{"compound": "I-42m Cu2CdGeTe4(001) on P4/nmm BaZrN2(001)", "method": "r²SCAN+rVV10 with HSE06 band edges", "E_v(Cu2CdGeTe4) - E_v(BaZrN2) [eV]": 0.106, "E_c(Cu2CdGeTe4) - E_c(BaZrN2) [eV]": -1.35}
{"compound": "AlGaN (43.75% Al)/InAlN (18.75% In) heterojunction, coherently strained to (0001)-oriented GaN", "method": "HSE06 with spin–orbit coupling", "E_c(In0.1875Al0.8125N) - E_c(Al0.4375Ga0.5625N) [eV]": -0.211, "calculated bandgap of Al0.4375Ga0.5625N [eV]": 4.00}
{"compound": "Ni2Si deposited on Si(110)", "method": "r²SCAN with HSE06 band edges", "n-type Schottky barrier height [eV]": 0.440, "p-type Schottky barrier height [eV]": 0.679, "measured": "Ni2Si on Si: Schottky barrier for electrons = 0.66 eV (earlier reports, (111) and (100) substrates)"}
{"compound": "Mo on CdTe(110)", "method": "r²SCAN", "areal energy density of the interface [J/m^2]": 1.49}
{"compound": "Pbcn AlTaO4(001) on I41/amd ThCl4(101)", "method": "r²SCAN+rVV10 with HSE06 band edges", "E_v(AlTaO4) - E_v(ThCl4) [eV]": -1.01, "E_c(AlTaO4) - E_c(ThCl4) [eV]": -1.10}
{"compound": "film of cubic ZrMo2(110) on orthorhombic SnWO4(010)", "method": "r²SCAN+rVV10 with HSE06 band edges", "remark": "this method failed a lab check: a barrier's change between two metals on one substrate", "n-type Schottky barrier height [eV]": 0.0200, "p-type Schottky barrier height [eV]": 1.76}
{"compound": "tetragonal BaWO4(001) grown on cubic GaAs(100)", "method": "r²SCAN+rVV10 with HSE06 band edges", "E_v(BaWO4) - E_v(GaAs) [eV]": -4.56, "E_c(BaWO4) - E_c(GaAs) [eV]": 0.351}
{"compound": "orthorhombic SnS(100) grown on tetragonal PbTiO3(210)", "method": "r²SCAN+rVV10 with HSE06 band edges", "E_v(SnS) - E_v(PbTiO3) [eV]": 0.892, "E_c(SnS) - E_c(PbTiO3) [eV]": -0.737}
{"compound": "YSb deposited on CdTe(110)", "method": "r²SCAN", "areal energy density of the interface [J/m^2]": -0.480}
{"compound": "film of hexagonal TaB2(10-11) on orthorhombic PbZrO3(100)", "method": "r²SCAN+rVV10 with HSE06 band edges", "remark": "this method failed a lab check: a barrier's change between two metals on one substrate", "n-type Schottky barrier height [eV]": 1.49, "p-type Schottky barrier height [eV]": 2.04}
{"compound": "Fe3Ni12Zn", "space_group": "P4/mmm", "method": "r²SCAN", "lattice mismatch strain with Si(111) at the best simple match [%]": 9.4}
{"compound": "cubic ScAl3(100)/cubic TaN(100) interface", "method": "r²SCAN+rVV10", "work of separation W_sep [J/m^2]": 2.03, "shortest film–substrate distance [Å]": 2.19, "Φ(ScAl3) − Φ(TaN) [eV]": 0.720}
{"compound": "Os(0001)/1L-InSe contact", "method": "r²SCAN+rVV10 with HSE06 band edges", "remark": "the sheet didn't stay whole; this method failed a lab check: a barrier's change between two contacts, against spectra", "n-type Schottky barrier height [eV]": 0.954, "p-type Schottky barrier height [eV]": 1.46}
{"compound": "cubic MgPd(110)/cubic ScB12(110) interface", "method": "r²SCAN+rVV10", "work of separation W_sep [J/m^2]": 2.84, "shortest film–substrate distance [Å]": 2.17, "Φ(MgPd) − Φ(ScB12) [eV]": -0.946}
{"compound": "film of tetragonal MoSi2(101) on trigonal BaZnO2(10-10)", "method": "r²SCAN+rVV10 with HSE06 band edges", "remark": "this method failed a lab check: a barrier's change between two metals on one substrate", "n-type Schottky barrier height [eV]": 0.855, "p-type Schottky barrier height [eV]": 3.12}
{"compound": "Fm-3m Pt(111) on P63/mmc Zr(0001)", "method": "r²SCAN+rVV10", "work of separation W_sep [J/m^2]": 5.83, "shortest film–substrate distance [Å]": 2.53, "Φ(Pt) − Φ(Zr) [eV]": 1.45}
{"compound": "Y2MgNi16", "space_group": "R3m", "system": "(01-12) surface", "method": "r²SCAN", "E_surf [J/m^2]": 2.01}
{"compound": "2D heterostructure BN/BiI3", "method": "r²SCAN+rVV10 with HSE06 band edges", "remark": "this method failed a lab check: barrier for holes", "E_v(BiI3) - E_v(BN) [eV]": -0.108}
{"compound": "P-3m1 Ag2F(10-10) on R3m CsGeI3(11-20)", "method": "r²SCAN+rVV10", "shortest film–substrate distance [Å]": 1.79, "interfacial dipole energy [eV]": 0.139}
{"compound": "Hf3Zr on amorphous Al2O3", "method": "r²SCAN", "remark": "a learned potential made the glass", "vacuum work function of the electrode cleaved from the insulator [eV]": 3.45, "ideal work of separation with unrelaxed surfaces [J/m^2]": 4.26}
{"compound": "tetragonal MnPt(110)/orthorhombic Na3AgO2(001) interface", "method": "r²SCAN+rVV10", "remark": "this method failed a lab check: work of separation", "work of separation W_sep [J/m^2]": 1.21}
{"compound": "film of cubic Au(110) on cubic Lu2O3(110)", "method": "r²SCAN+rVV10 with HSE06 band edges", "remark": "this method failed a lab check: a barrier's change between two metals on one substrate", "n-type Schottky barrier height [eV]": 2.96, "p-type Schottky barrier height [eV]": 2.75}
{"compound": "Fm-3m Pt(110) on P6/mmm YbSi2(10-11), fit 3", "method": "r²SCAN+rVV10", "work of separation W_sep [J/m^2]": 4.67, "shortest film–substrate distance [Å]": 2.31}
{"compound": "cubic KF(100)/tetragonal Ca4Sb2O(001) interface", "method": "r²SCAN+rVV10", "work of separation W_sep [J/m^2]": 0.432, "shortest film–substrate distance [Å]": 2.27, "interfacial dipole energy [eV]": -3.02}